[optPBE-vdW] Ni-Ag-In compound NiAg2In3 [#156]: average volume per atom = 20.9 Å³ per atom
[PBEsol] NiPtOCl2 [#15]: enthalpy of formation = -0.47 eV/atom
[LDA] zirconium(IV) selenide (ZrSe2) [#160], in the MoSe2 lattice: density of states N(E) averaged over approximately EF ± 0.2 eV = 0.531 states/eV per atom, Fermi velocity averaged over the Fermi surface = 2.922 10⁵ m/s
[LAK] magnesium orthovanadate (Mg3V2O8) [#166] (remark: doubtful: it includes the strain energy of another functional's geometry): enthalpy of formation = -2.75 eV/atom